Computed values

Na<sub>3</sub>Cd (No. 225) | PET-OMat-S (machine-learned potential) | lowest optical phonon at the zone centre (negative if imaginary) 66.24 cm⁻¹
FeMn2Ni (P4/mmm), on the lattice of FePt2Ni | r²SCAN | density of states within about 0.2 eV of the Fermi level 0.760 states/eV per atom | mean Fermi velocity 3.593 10⁵ m/s | spin polarisation near the Fermi level -60.10 % | largest spin moment on one atom 3.704 μB
NaLiClBr (No. 160), at 1.5 GPa | GGA-PBE | lattice constant a 3.877 Å | lattice constant c 19.23 Å | density 2.890 g/cm³ | mean distance to the nearest neighbour 2.692 Å | shortest distance from Na to its first shell of neighbours 2.772 Å | longest distance from Na to its first shell of neighbours 2.903 Å
Ti (No. 139) | PW91 (remark: doubtful: it includes the strain energy of another functional's geometry) | energy relative to the P6/mmm structure 101.2 meV/atom
SiGe<sub>3</sub> (No. 63) | GGA-PBE | volume 23.0 Å³ per atom
SnHfO<sub>4</sub> (No. 65) | GGA-PBEsol | theoretical band gap 2.29 eV
B1 GeC, ε<sub>biax</sub> = +1.5% in the (001) plane | r²SCAN (remark: doubtful) | lowest optical phonon at the zone centre (negative if imaginary) -143.9 cm⁻¹
NaCl-type NaBr, at 1.5 GPa | RPBE | mean electron mass 0.34 electron masses
chalcopyrite BeSiN<sub>2</sub>, +0.8% axial strain in the [001] direction | GGA-PBEsol | energy relative to the unstrained cell 0.492 meV/atom | uniaxial stress, positive in tension 2.473 GPa
Ba<sub>2</sub>InTaO<sub>6</sub> (No. 123), ε<sub>biax</sub> = -0.5% in the (110) plane | GGA-PBEsol | volume 14.1 Å³ per atom
Fe<sub>2</sub>STe, atomically thin sheet, uniaxially strained in-plane by +4.8%, normal to a shortest lattice vector | GGA-PBEsol (remark: doubtful) | energy relative to the unstrained cell 5.600 meV/atom | uniaxial stress, positive in tension 1.508 N/m
MnSe (No. 166), ε<sub>biax</sub> = +0.75% in the (0001) plane | AM05+U | theoretical band gap 1.59 eV [expt.: unstrained MnSe (NaCl type, Fm-3m): band gap 2.5 eV]
Zn2SSe (P-4m2) | GGA-PBEsol | static permittivity 9.7
HfGeO<sub>4</sub> (No. 115), in the HfTiO<sub>4</sub> lattice | HSE | theoretical smallest direct gap 2.310 eV
Ta<sub>2</sub>CrN<sub>3</sub> (No. 71) | LDA (remark: doubtful: it includes the strain energy of another functional's geometry) | energy of formation -1.35 eV per atom
Ge4SSe3 (Pm), on the lattice of Sn4SSe3 | GW (G0W0@PBE) | theoretical smallest direct gap 1.515 eV
orthorhombic ZnSiN2 (Pna21), -2% biaxial strain in the (010) plane | GGA-PBE | energy relative to the unstrained cell 10.60 meV/atom | mean in-plane stress, positive in tension -7.966 GPa
SiSn (No. 44), +2.4% (001) biaxial strain, out-of-plane dimension fixed | MACE-MPA-0 (machine-learned potential) | energy relative to the unstrained cell 11.39 meV/atom | mean in-plane stress, positive in tension 2.593 GPa
CdSe (No. 186), in the CdS lattice | GGA-PBE | theoretical smallest direct gap 0.814 eV [expt.: unstrained CdSe (wurtzite, P63mc): band gap 1.75 eV (298 K)]
Re<sub>2</sub>RuB<sub>2</sub> (No. 127) | r²SCAN | energy of formation -0.11 eV per atom
HgGeSb2Te5 (P3m1) | PW91 (remark: doubtful: it includes the strain energy of another functional's geometry) | energy of formation -0.09 eV per atom
Pt<sub>2</sub>AuAg (No. 25) | EAM (force field) (remark: without LO-TO splitting) | top optical phonon 193 cm⁻¹
Li2ScInI6 (Fm-3m) | GGA-PBEsol | theoretical smallest direct gap 1.698 eV
BaTiO3 (Amm2) | GGA-PBE (remark: doubtful: it includes the strain energy of another functional's geometry) | energy of formation -3.10 eV per atom [expt.: BaTiO3 (P4mm): formation enthalpy -1659.8 kJ/mol (298 K)]
Ge₄SSeTe₂ (No. 6) | rev-vdW-DF2 | shortest distance from Te to its first shell of neighbours 2.775 Å | longest distance from Te to its first shell of neighbours 2.837 Å
HfSe2, sheet | RPBE+SOC | theoretical smallest direct gap 1.256 eV
post-perovskite MgGeO3 (Cmcm) | GGA-PBEsol | density 5.236 g/cm³ | mean distance to the nearest neighbour 1.937 Å | lattice constant a 2.822 Å | lattice constant b 9.375 Å | lattice constant c 6.950 Å | shortest distance from Mg to another atom 2.034 Å [expt.: MgGeO3 (ilmenite, R-3): density 4.97 g/cm³]
MgSnGe<sub>2</sub>N<sub>4</sub> (No. 8) | GGA-PBEsol | mean electron mass 0.56 electron masses
Pb<sub>2</sub>HfTiO<sub>6</sub> (No. 87) | GGA-PBEsol | lattice constant a 5.638 Å | lattice constant c 8.076 Å | density 9.533 g/cm³ | mean distance to the nearest neighbour 2.110 Å
sylvite (KCl), ε<sub>biax</sub> = -2.4% in the (001) plane | GGA-PBE | energy relative to the unstrained cell 5.778 meV/atom | mean in-plane stress, positive in tension -1.172 GPa
Ti<sub>3</sub>IrSi<sub>4</sub> (No. 6), ε<sub>biax</sub> = -0.5% in the (001) plane | r²SCAN | density of states within about 0.2 eV of the Fermi level 0.496 states/eV per atom | energy relative to the unstrained cell 0.657 meV/atom | mean in-plane stress, positive in tension -1.286 GPa
Ag<sub>6</sub>SnSb (No. 25), +3% (001) biaxial strain, out-of-plane dimension fixed | GGA-PBEsol | density of states within about 0.2 eV of the Fermi level 0.259 states/eV per atom | mean in-plane stress, positive in tension 5.458 GPa